First-principles data

LDA on r²SCAN+rVV10 geometries predicts that a freestanding ZrO2 membrane with (-111) faces and 6 cation layers, derived from the monoclinic P21/c polymorph (with 2 H2O taken up on each face, doped with 1 Al for Zr and 1 interstitial H per 44 Å² cell, dopants in the second cation layer) (remark: not checked against measurements; sensitive to the arrangement of H) has a change on doping in the vacuum-level step (face near the dopants minus far face) of -0.12 eV.
r²SCAN on r²SCAN+rVV10 geometries predicts that an unsupported (0001) nanosheet of 7 cation layers taken from the wurtzite polymorph of ZnO (P6_3mc) (2×2 cell, with 2 × (OH⁻ added on the positive face and H⁺ added on the negative face), doped with 2 N for O and 1 O vacancy per 36 Å² cell, dopants in the middle layers) (remark: not checked against measurements; unsure, as the film's gap is nearly or fully closed in r2SCAN+rVV10; sensitive to the arrangement of H; its sign can depend on which middle layer the dopants took) has a change on doping in the vacuum-level step (polarization's positive face minus polarization's negative face) of 0.07 eV.
r²SCAN on r²SCAN+rVV10 geometries gives a free-standing (111) slab of polar orthorhombic (Pca21) Hf0.5Zr0.5O2 with 6 cation layers (polar axis c, Hf and Zr in alternate planes, with 1 × (OH⁻ added on the positive face and H⁺ added on the negative face), doped with 2 N for O and 1 O vacancy per 45 Å² cell, dopants in the outermost cation layer at the polarization's negative face) (remark: not checked against measurements; includes a lasting rearrangement of the host; sensitive to the arrangement of H) a change on doping in the vacuum-level step (polarization's positive face minus polarization's negative face) of -0.30 eV.
LDA on r²SCAN+rVV10 geometries gives a free-standing (111) slab of polar orthorhombic (Pca21) ZrO2 with 6 cation layers (polar axis [001], (1×2) slab, 2 OH⁻/H⁺ adsorbed on the positive/negative faces and 1 Zr-site Si per 92 Å² cell, dopants in the first cation layer of the negatively polarized face) (remark: not checked against measurements; sensitive to the arrangement of H) a change on doping in the vacuum-level step (polarization's positive face minus polarization's negative face) of -0.26 eV.
r²SCAN+rVV10 gives a free-standing (101) film of 6 cation layers cut from tetragonal (P42/nmc) HfO2 (indexed on a 3.6 × 3.6 × 5.2 Å cell, with 2 H2O taken up on each face, doped with 2 Y for Hf and 1 O vacancy per 45 Å² cell, dopants in the second cation layer at the face with the lower vacuum level before doping) (remark: not checked against measurements; sensitive to the arrangement of H) a change on doping in the vacuum-level step (face with the higher vacuum level before doping minus face with the lower vacuum level before doping) of 1.29 eV.
LDA on r²SCAN+rVV10 geometries predicts that a free-standing (001) slab of polar orthorhombic (Pca21) ZrO2 with 6 cation layers (polarization along c, 1×2 surface cell, positive and negative polar surfaces bearing 2 OH⁻ and 2 H⁺ respectively, Sc-doped (2 on Zr sites, with 1 O vacancy, per 53 Å² cell), dopants in the surface cation layer on the negative side) (remark: not checked against measurements; sensitive to the arrangement of H) has a change on doping in the vacuum-level step (polarization's positive face minus polarization's negative face) of 0.02 eV.
PBEsol on r²SCAN+rVV10 geometries gives a free-standing (001) slab of polar orthorhombic (Pca21) ZrO2 with 6 cation layers (polar axis [001], (1×2) slab, 2 OH⁻/H⁺ adsorbed on the positive/negative faces and 1 Zr-site Sn per 53 Å² cell, dopants in the first cation layer of the negatively polarized face) (remark: not checked against measurements; sensitive to the arrangement of H) a change on doping in the vacuum-level step (polarization's positive face minus polarization's negative face) of -0.01 eV.
LDA on r²SCAN+rVV10 geometries gives a free-standing (001) slab of polar orthorhombic (Pca21) ZrO2 with 6 cation layers (1 Ce_Zr per 1×2 surface cell (53 Å²) in cation layer 1 from the P+ surface, 2 × (OH⁻ on P+, H⁺ on P−) adsorbed per cell, polar axis ∥ [001]) (remark: not checked against measurements; sensitive to the arrangement of H) a change on doping in the vacuum-level step (polarization's positive face minus polarization's negative face) of 0.01 eV.
PBEsol on r²SCAN+rVV10 geometries gives a free-standing (001) slab of polar orthorhombic (Pca21) ZrO2 with 6 cation layers (polar axis c, 1×2 cell, with 2 × (OH⁻ added on the positive face and H⁺ added on the negative face), doped with 1 La for Zr and 1 interstitial H per 53 Å² cell, dopants in the middle layers) (remark: not checked against measurements; includes a rearrangement of a face; sensitive to the arrangement of H; its sign can depend on which middle layer the dopants took) a change on doping in the vacuum-level step (polarization's positive face minus polarization's negative face) of -1.02 eV.
PBEsol on r²SCAN+rVV10 geometries predicts that an unsupported (0001) nanosheet of 7 cation layers taken from the wurtzite polymorph of AlN (P6_3mc) (2×2 periodicity with 3 × (OH⁻ on the positive-polarization face + H⁺ on the negative-polarization face), Sc_Al doping of 1 per 33 Å² cell in the middle layers) (remark: not checked against measurements; sensitive to the arrangement of H; its sign can depend on which middle layer the dopants took) has a change on doping in the vacuum-level step (polarization's positive face minus polarization's negative face) of -0.07 eV.
LDA on r²SCAN+rVV10 geometries predicts that an unsupported (0001) nanosheet of 7 cation layers taken from the wurtzite polymorph of ZnO (P6_3mc) (2×2 cell, with 2 × (OH⁻ added on the positive face and H⁺ added on the negative face), doped with 1 Ga for Zn and 1 N for O per 36 Å² cell, dopants in the middle layers) (remark: not checked against measurements; sensitive to the arrangement of H; its sign can depend on which middle layer the dopants took) has a change on doping in the vacuum-level step (polarization's positive face minus polarization's negative face) of -0.19 eV.
PBEsol on r²SCAN+rVV10 geometries predicts that a free-standing (111) film of 6 cation layers cut from polar orthorhombic (Pca21) ZrO2 (polar axis c, with 1 × (OH⁻ added on the positive face and H⁺ added on the negative face), doped with 2 N for O and 1 O vacancy per 46 Å² cell, dopants in the outermost cation layer at the polarization's positive face) (remark: not checked against measurements; includes a lasting rearrangement of the host; sensitive to the arrangement of H) has a change on doping in the vacuum-level step (polarization's positive face minus polarization's negative face) of -0.24 eV.
LDA on r²SCAN+rVV10 geometries gives a free-standing (001) slab of polar orthorhombic (Pca21) ZrO2 with 6 cation layers (1×2 slab, polar c axis, OH⁻ and H⁺ adsorbed on the positive and negative faces respectively (2 each), 2 In-for-Zr substitution and 1 O vacancy, counts per 53 Å² cell, dopants mid-slab) (remark: not checked against measurements; includes a rearrangement of a face; sensitive to the arrangement of H; its sign can depend on which middle layer the dopants took) a change on doping in the vacuum-level step (polarization's positive face minus polarization's negative face) of -1.29 eV.
LDA on r²SCAN+rVV10 geometries predicts that a free-standing (001) slab of polar orthorhombic (Pca21) Hf0.5Zr0.5O2 with 6 cation layers (polar axis ∥ c, Hf–Zr alternating planes, 1×2 cell, 2(OH⁻ on +P face + H⁺ on −P face), 2 In on Hf and 1 V_O per 53 Å² cell, dopants at the +P surface, in its outermost cation layer) (remark: not checked against measurements; includes a lasting rearrangement of the host; sensitive to the arrangement of H) has a change on doping in the vacuum-level step (polarization's positive face minus polarization's negative face) of 0.67 eV.
r²SCAN on r²SCAN+rVV10 geometries gives a free-standing (111) slab of polar orthorhombic (Pca21) Hf0.5Zr0.5O2 with 6 cation layers (polar axis c, Hf and Zr in alternate planes, with 1 × (OH⁻ added on the positive face and H⁺ added on the negative face), doped with 1 Sr for Hf and 1 O vacancy per 45 Å² cell, dopants in the outermost cation layer at the polarization's negative face) (remark: not checked against measurements; includes a lasting rearrangement of the host; sensitive to the arrangement of H) a change on doping in the vacuum-level step (polarization's positive face minus polarization's negative face) of 0.82 eV.
PBEsol on r²SCAN+rVV10 geometries gives a free-standing (111) slab of polar orthorhombic (Pca21) Hf0.5Zr0.5O2 with 6 cation layers (polar axis c, Hf and Zr in alternate planes, with 1 × (OH⁻ added on the positive face and H⁺ added on the negative face), doped with 2 Y for Hf and 1 O vacancy per 45 Å² cell, dopants in the outermost cation layer at the polarization's positive face) (remark: not checked against measurements; includes a lasting rearrangement of the host; sensitive to the arrangement of H) a change on doping in the vacuum-level step (polarization's positive face minus polarization's negative face) of -0.89 eV.
r²SCAN on r²SCAN+rVV10 geometries gives a free-standing (001) film of 6 cation layers cut from polar orthorhombic (Pca21) Hf0.5Zr0.5O2 (polar axis c, Hf and Zr in alternate planes, 1×2 cell, with 2 × (OH⁻ added on the positive face and H⁺ added on the negative face), doped with 1 Zn for Hf and 1 O vacancy per 53 Å² cell, dopants in the outermost cation layer at the polarization's positive face) (remark: not checked against measurements; the doped film is only metastable; sensitive to the arrangement of H) a change on doping in the vacuum-level step (polarization's positive face minus polarization's negative face) of 0.05 eV.
r²SCAN on r²SCAN+rVV10 geometries gives a free-standing (111) slab of polar orthorhombic (Pca21) HfO2 with 6 cation layers (polar axis c, with 1 × (OH⁻ added on the positive face and H⁺ added on the negative face), doped with 2 N for O and 1 O vacancy per 45 Å² cell, dopants in the middle layers) (remark: not checked against measurements; the doped film is only metastable; sensitive to the arrangement of H; its sign can depend on which middle layer the dopants took) a change on doping in the vacuum-level step (polarization's positive face minus polarization's negative face) of 0.10 eV.
r²SCAN on r²SCAN+rVV10 geometries gives a free-standing (101) film of 6 cation layers cut from tetragonal (P42/nmc) Hf0.5Zr0.5O2 (indexed on a 3.6 × 3.6 × 5.2 Å cell, Hf and Zr in alternate planes, with 2 H2O taken up on each face, doped with 1 Ti for Hf per 45 Å² cell, dopants in the middle layers) (remark: not checked against measurements; the doped film is only metastable; sensitive to the arrangement of H; its sign can depend on which middle layer the dopants took) a change on doping in the vacuum-level step (face with the higher vacuum level before doping minus face with the lower vacuum level before doping) of -0.02 eV.